{"formula": "arsenic-doped SnO2 (P42/mnm) with [As_Sn] = 5.7×10²⁰ cm⁻³ (2.08% of that sublattice)", "case": "periodic array of neutral dopants, at the undoped r2SCAN lattice, no spin-orbit coupling", "xc": "LAK on r2SCAN geometries", "remark": "the same calculation in HSE06 missed its lab check", "theoretical energy gap change due to doping, between the band edges of host character [eV]": -0.191}
{"formula": "CuAl", "sg": "#12", "case": "randomly distributed substitutional N on Cu sites, 6.0 per 100 lattice sites, or 12% of the Cu sites", "xc": "LDA on PBEsol geometries", "remark": "the lattice partly rebuilt itself on relaxing", "density of states at the Fermi level [states/(eV atom)]": 0.25}
{"formula": "beta-Si3N4 (0001) surface, 6.0 NH2/nm² + 6.0 NH/nm²", "case": "reaction N-SiH2(NEt2)* + NH2 → N-SiH2(NH2)* + NEt2 (ligand's substitution by a radical; following N-H* + SiH2(NEt2)2 → N-SiH2(NEt2)* + HNEt2; the grafted Si is bonded to one NH of the surface), 1.50 nm² cell", "xc": "HSE06-D3(BJ)//r2SCAN+rVV10", "remark": "not checked against measurements; the surface has already gained unpaired spins", "E_ads of the unreacted molecule (negative = bound) [eV]": -0.42}
{"formula": "gaseous CF2Br", "case": "name: bromodifluoromethyl radical", "xc": "binary-encounter-Bethe (BEB) theory on G0W0 levels//ωB97X-D3(BJ)", "remark": "not checked against measurements", "electron-impact total ionization cross section (TICS) at 10 eV [Å²]": 0.00336, "electron-impact total ionization cross section (TICS) at 12 eV [Å²]": 0.121, "electron-impact total ionization cross section (TICS) at 15 eV [Å²]": 0.852, "electron-impact total ionization cross section (TICS) at 20 eV [Å²]": 2.23, "electron-impact total ionization cross section (TICS) at 30 eV [Å²]": 4.63, "electron-impact total ionization cross section (TICS) at 50 eV [Å²]": 6.89}
{"formula": "Si–Si bond rupture in aqueous medium with NH2O⁻ as the etching species (silicon represented by the cluster SiH(SiH3)F–SiH3)", "case": "3 further explicit waters, etchant at 1 mol/L, associative path", "xc": "ωB97M-V/SMD//B3LYP-D4", "remark": "this method missed its lab check", "Gibbs energy of activation at 25 °C taken as the largest increase from the reactants or any preceding minimum [kJ/mol]": 53.0, "common logarithm of the transition-state theory (TST) rate per bond per second in 1 molar etchant at 25 °C": 3.5}
{"formula": "Si0.5Ge0.5(100), with OH on each dimer's Si and H on its Ge, on alternate sides of the row", "case": "C atom (in C2H4; bonded to 2 H and C, and to Ge of the surface) of reacted C2H4 (inserted into a surface Ge-Si bond), coverage 0.82 per nm²", "xc": "r2SCAN ΔSCF on r2SCAN+rVV10 geometries", "remark": "not checked against measurements; one random arrangement of the alloy; other products may be lower", "C 1s core-level shift with respect to C bound to 2 H and another C in gaseous C2H4 [eV]": -2.30, "C 1s BE shift due to initial-state effects (ref. C bound to 2 H and C in C2H4 vapour) [eV]": 0.31, "ΔBE_final-state(C 1s) vs. C bonded to 2 H and C in C2H4(g) [eV]": -2.61}
{"formula": "adsorbed Pt monomer on Rh(111) stretched biaxially by 3%", "xc": "transition-state theory on RPBE with PBEsol's prefactor", "remark": "not checked against measurements; the program warned about an electronic state; only a scale, as the barrier is under 3 kT", "jump rate per path along the easiest diffusion direction at 400 °C [s⁻¹]": 1.5e+11}
{"formula": "rutile GeO2", "sg": "P42/mnm", "case": "Fe on Ge's site, charge +1, spin 3/2, about D2h symmetry, nucleus: Ge with 6 O at 1.87 to 1.97 Å, 3.47 Å from the atom with the most spin, mean of 4 alike", "xc": "HSE06", "remark": "the isotropic part lacks core polarization", "⁷³Ge Fermi contact hyperfine interaction [MHz]": -0.74, "⁷³Ge axial hyperfine parameter b (defined by A∥ = a + 2b) [MHz]": -0.08}
{"formula": "elementary step SiH4* + Cl* ⟶ SiH3* + HCl* on Cl-precovered Ir(111) at 7.8 Cl per nm²", "case": "1.03 nm² cell", "xc": "r2SCAN+rVV10//rev-vdW-DF2", "remark": "not checked against measurements; a pose with a barely broken bond is lower; an adsorbed state may be short-lived; only a state on top of the layer, and a chemisorbed one may have been missed; it may split as it lands; a bond is so stretched that an adsorbate may be little more than its pieces; the layer rearranges into a higher form than its reference, and a lower one may exist; the search may have missed a lower arrangement of the layer", "energy change of the surface reaction, each species adsorbed on its own [eV]": -1.62}
{"formula": "the product complex of the gas-phase protolysis Rh(cod)Cp + PH3 → Rh(PH2)(cod) + CpH", "case": "singlet; cod: 1,5-cyclooctadiene", "xc": "ωB97M-V//ωB97X-D3(BJ)", "remark": "not checked against measurements", "enthalpy minus the summed enthalpies of the isolated reactants, all at 298 K [kJ/mol]": 58.2}
{"formula": "Ti-doped Rh(111)/bilayer graphene coincidence interface", "case": "one solute atom per 0.81 nm², matched at 13:16 surface cells, rotated by 13.9°, graphene strained by -1.6% and -1.6%", "xc": "RPBE+D4", "remark": "the same calculation in r2SCAN missed its lab check; an idealized interface, with no sites tried inside the graphene; its dispersion energy is unsure; its electronic state is unsure", "Rice-Wang strengthening energy η per solute atom (η < 0 for embrittlement, solute on the graphene side after separation) [eV]": 6.43}
{"formula": "gallium oxide (Ga2O3)", "sg": "#167", "case": "corundum-type structure, in shear on (0001) along [1-100], other stresses relaxed", "xc": "PBEsol", "remark": "not checked against measurements", "critical engineering shear strain at the stress peak [%]": 21}
{"formula": "monoclinic zirconia", "case": "Cl–Ga complex (Cl(O)–Ga(Zr)), in its lowest form at each charge", "xc": "DD-r2SCAN", "remark": "not checked against measurements", "lowest principal value of the defect elastic dipole, q = -2, Fermi energy at the valence-band maximum (expansion positive) [eV]": 7.2, "elastic dipole P_mid (intermediate eigenvalue, positive for outward expansion of the crystal), charge -2, E_F = VBM [eV]": 12.9, "largest principal value of the elastic dipole tensor in charge state -2 with the Fermi level at the VBM (positive for lattice expansion) [eV]": 14.3}
{"formula": "Mo3Al", "sg": "#223", "case": "interstitial Ar (Ar(i)) diffusion", "xc": "r2SCAN+rVV10 + harmonic transition-state theory on rescaled r2SCAN geometries and vibrations", "remark": "not checked against measurements; most of the impurity would be trapped at vacancies, so a measured diffusivity would be lower", "log10 of the diffusion coefficient in m²/s at 100 °C": -11.9, "log10 of the diffusion coefficient in m²/s at 400 °C": -9.7, "log10 of the diffusion coefficient in m²/s at 800 °C": -8.6, "activation energy for diffusion from the Arrhenius slope at 400 °C [eV]": 0.38, "log10 of the diffusion pre-exponential factor D_0 (m²/s) at 400 °C": -6.8}
{"formula": "the aqueous conversion of [Co(C2HO4)(H2O)5]²⁺ (octahedral, singlet, ligand bound by 1 carboxyl O, protonated at carboxyl O) to [Co(C2HO4)(H2O)4]²⁺ (octahedral, singlet, ligand bound by 2 carboxyl O, protonated at carboxyl O)", "case": "balanced by liquid water; ligand, in any protonation state: oxalate", "xc": "LC-ωPBE-D3(BJ)/SMD//B3LYP-D4 with no outer waters", "remark": "not checked against measurements", "change in standard Gibbs free energy at 25 °C [kJ/mol]": -7.5}
{"formula": "gaseous P(iPr)3", "case": "name: triisopropylphosphine", "xc": "PBE0-D3(BJ)//ωB97X-D3(BJ)", "IP_vert [eV]": 7.71}
{"formula": "alpha-quartz SiO2", "sg": "P3221", "case": "Bi on Si's site, charge 0, spin 1/2, about C1 symmetry, nucleus: Bi with 4 O at 2.02 to 2.11 Å, part of the defect, 2.11 Å from the atom with the most spin", "xc": "PBEsol on HSE06 geometries", "∫(ρ↑ − ρ↓) dV over the atom's Voronoi cell [electrons]": 0.216}
{"formula": "amorphous In-Ga-Zn oxide (In:Ga:Zn = 10:1:1)", "case": "Ga atom (bonded to 4 O; 2.86 Å from the defect) at interstitial H (charge -1; as a hydroxyl; nearest metals In at 2.5 Å, In at 2.7 Å, In at 2.8 Å, Ga at 2.8 Å and Ga at 2.9 Å)", "xc": "r2SCAN", "remark": "such values missed their lab check; a learned potential made the glass; it may ionize in a larger cell; metals trap two of the electrons, and in HSE06 such forms are almost never as stable as charge +1", "⁷¹Ga C_Q [MHz]": 16.2, "EFG asymmetry parameter η": 0.51}
{"formula": "gaseous TeF5", "case": "name: tellurium pentafluoride", "xc": "G0W0@ωB97X-D3(BJ)//ωB97X-D3(BJ)", "remark": "not checked against measurements", "binding energy of occupied level 13, counted from the highest, with levels of like energy grouped [eV]": 37.8, "binding energy of occupied level 14, counted from the highest, with levels of like energy grouped [eV]": 39.2}
{"formula": "Al(N(CH3)2)Cl fragment adsorbed on the aluminum-terminated (10-11) surface of Ni2Al3", "xc": "optB88-vdW//rev-vdW-DF2", "remark": "the same calculation in rev-vdW-DF2 missed its lab check", "formation energy relative to Al(s), CH4(g), NH3(g), HCl(g) and H2(g) [eV]": -1.58}
{"formula": "hafnium (Hf)", "sg": "#194", "case": "Mn in an interstitial position (Mn(i))", "xc": "optB86b-vdW on r2SCAN geometries", "remark": "not checked against measurements", "heat of solution of Mn from bulk manganese [eV]": 1.78}
{"formula": "c-boron phosphide", "case": "W in an interstitial position (W(i)), neutral", "xc": "r2SCAN", "remark": "its structure depends on the supercell's size", "nearest-neighbor W–B distance [Å]": 2.09, "tungsten–boron separation for the 2nd through 4th closest neighboring boron atoms [Å]": 2.15, "W–P distance to the 3 nearest P neighbors [Å]": 2.42, "interatomic distance r between W and its 4th–6th closest P atoms [Å]": 2.46}
{"formula": "intermediate of the gas-phase ligand exchange Nb(N(CH3)2)5 + Al(CH3)3 → Nb(N(CH3)2)4(CH3) + Al(N(CH3)2)(CH3)2", "case": "singlet, with both the old and the new bonds, off the path", "xc": "ωB97M-V//ωB97X-D3(BJ)", "remark": "not checked against measurements", "enthalpy minus the summed enthalpies of the isolated reactants, all at 298 K [kJ/mol]": -80.6}
{"formula": "Hf–O bond cleavage in Hf(OH)F2-OHf(OH)3 (a cluster model of HfO2) by HF in aqueous solution", "case": "3 further explicit waters, etchant at 1 mol/L, a path on which the metal first binds the new group", "xc": "PBE0-D3(BJ)/SMD//B3LYP-D4", "remark": "this method missed its lab check; includes the metal's uptake of water; the metal may hold too few waters; forms with a further bridge, which can be much lower, were left out", "Gibbs free energy of the reactant complex relative to the separated reactants at 25 °C [kJ/mol]": -80.4, "Gibbs energy of activation for TS1 measured from the separated reactants (Hf-F formation and H transfer, 25 °C) [kJ/mol]": -60.1, "ΔG(INT) relative to isolated reactants (bond unbroken, new metal-bound group other than H₂O, T = 25 °C) [kJ/mol]": -139.0, "ΔG_TS2 relative to the free reactants (Hf-O breaking, T = 25 °C) [kJ/mol]": -81.3, "free energy of the product complex with respect to the isolated reactants at 25 °C [kJ/mol]": -103.0}
{"formula": "Al3Ti", "sg": "I4/mmm", "case": "antisite disorder, D022 structure, long-range order parameter 0.75, where 1 is ordered and 0 random, begun with parallel moments, atoms at rest, averaged over directions", "xc": "PBEsol + Kubo-Greenwood", "remark": "not checked against measurements; relaxed without spin", "spin-up residual resistivity (spin parallel to the initial moments) [μΩ cm]": 320, "single-spin-channel residual resistivity ρ_0 (spin antiparallel to the initial magnetisation) [μΩ cm]": 320}
{"formula": "vanadium (V)", "sg": "#229", "case": "Cl at a vacancy trap site, Cl next to 10 V", "xc": "r2SCAN", "remark": "not checked against measurements; run without spin, though r2SCAN would give the crystal moments", "interstitial Cl–vacancy binding energy without zero-point correction (positive = attractive) [eV]": 2.38, "E_b of interstitial Cl to the vacancy (with ZPE, E_b > 0 for attraction) [eV]": 2.42}
{"formula": "hafnium carbide (HfC)", "sg": "#225", "case": "Mg substituting for Hf (Mg(Hf))", "xc": "r2SCAN", "Bader charge on Mg [e]": 1.70, "magnetic moment on the Mg atom [μB]": 0, "Ω_rel [Å³]": 0.0, "minimum Mg-C distance [Å]": 2.38}
{"formula": "the reaction CH3C* → CH2C* + H* on Al-terminated D023-ZrAl3(110)", "xc": "harmonic transition-state theory on rev-vdW-DF2", "remark": "this method missed its lab check on barriers", "log10 of the forward rate constant in s⁻¹ at 200 °C": 7.5, "log10 of the forward rate constant in s⁻¹ at 300 °C": 8.4, "log10 of the forward rate constant in s⁻¹ at 400 °C": 9.0, "log10 of the backward rate constant in site⁻¹ s⁻¹ at 300 °C and unit coverages": 7.8}
{"formula": "amorphous In-Ga oxide (In:Ga = 3:1)", "case": "O atom (bonded to 2 In and 1 Ga; to 3 In and 1 Ga without the defect; 2.55 Å from the defect) at interstitial H (charge -1; as H on metal; nearest metals In at 1.8 Å, In at 2.0 Å, Ga at 2.9 Å, In at 3.1 Å and In at 3.3 Å)", "xc": "r2SCAN", "remark": "not checked against measurements; a learned potential made the glass; usually not the lowest form at this charge; without the cell's charged background, about 0.2 eV higher per unit of positive charge; with the core hole its sign may differ", "O 1s binding energy shift in the initial-state approximation, relative to the O mean in the pristine film [eV]": -0.58, "defect-induced initial-state shift in the O 1s binding energy of the same atom [eV]": -0.49}
{"formula": "gallium phosphide (GaP)", "case": "N–H complex (N(P)–H(i)), charge +1, C3v symmetry, atom: the defect's N, with 1 H and 3 Ga as neighbours", "xc": "r2SCAN", "largest principal self-force constant with all other atoms frozen [eV/Å²]": 43.9, "second-largest eigenvalue of the single-atom Hessian (all other atoms frozen) [eV/Å²]": 12.2, "on-site force constant along the softest direction (all other atoms fixed) [eV/Å²]": 12.2}
{"formula": "rhombohedral lanthanum aluminate", "sg": "#167", "case": "F–vacancy complex (F(O)–V(Al)), charge -2, atom: Al with 5 O at 1.83 to 1.90 Å and 1 F at 1.87 Å, 1.9 Å from the defect", "xc": "r2SCAN ΔSCF", "remark": "such values missed their lab check, which had only other elements", "ΔBE(Al 2p) vs. defect-free bulk [eV]": 0.11, "initial-state contribution to the Al 2p core-level shift relative to the perfect crystal [eV]": 0.07, "final-state term of the Al 2p CLS (referenced to the defect-free bulk) [eV]": 0.04}
{"formula": "initially clean Si(100)-p(2×2) (asymmetric dimers) with 1.7 HCl/nm² added", "case": "recoil ejection of SiCl from the surface, kick along the outward normal to the group SiCl as a whole, which has 3 Si-Si bonds to the surface and whose Si lies 1.94 Å below the highest atom, 1.18 nm² cell at 0 K", "xc": "PBEsol on r2SCAN geometries", "remark": "the same calculation in r2SCAN missed its lab check on differences between elements' cohesive energies", "unrelaxed removal energy of neutral SiCl (all atoms fixed) [eV]": 6.04}